First-principles data

crystal	space group	functional	result
strontium stannate	Imma	r2SCAN meta-GGA	nearest neighbours (Sn–O) 2.06 Å; nearest neighbours (Sr–O) 2.50 Å
praseodymium oxyiodide	P4/nmm	r²SCAN+rVV10	layer thickness between outermost nuclei 6.16 Å; layer strain when freed -0.2 %; layer spacing in the crystal 9.20 Å; shortest contact between layers 4.24 Å